crystal; theory; remark; adsorption energy from the free atom (negative if bound) [eV]
single silicon adatom supported on monolayer ZrS2 in the 1T phase; rev-vdW-DF2; not checked against measurements; -3.191
a single Nb adatom on Pt(100); r2SCAN+rVV10; "this method missed its lab check on metal adatoms; the adatom is metastable, as it's lower once it enters or rearranges the surface"; -8.383